t-ZrO2 (space group P42/nmc) with 12.5% Ge placed in adjacent cation planes in turn, the planes perpendicular to b of the polar phase (Zr28Ge4O64 supercell, zero stress) was studied in r2SCAN+rVV10, where its mean Bader charge of Ge equals 2.50 e, its mean Bader charge of Zr equals 2.70 e and its mean Bader charge of O equals -1.34 e. Ge-substituted ZrO2 with the tetragonal P42/nmc structure and an Ge cation fraction of 6.25% (in-plane cell vectors of the polar phase's (111) plane scaled by -2% biaxial strain, own orientation of lowest energy, one special quasi-random Zr30Ge2O64 cell) was studied in r2SCAN+rVV10, where its mean Bader charge of Ge equals 2.50 e, its mean Bader charge of Zr equals 2.69 e and its mean Bader charge of O equals -1.34 e. Within r2SCAN+rVV10, polar orthorhombic (Pca21) Hf0.5Zr0.5O2 with Ge on 6.25% of the cation sites ((001) film at -2% biaxial strain, one quasi-random Hf15Zr15Ge2O64 cell) is found to have a mean Bader charge of Ge of 2.52 e, a mean Bader charge of Hf of 2.72 e, a mean Bader charge of Zr of 2.69 e and a mean Bader charge of O of -1.35 e.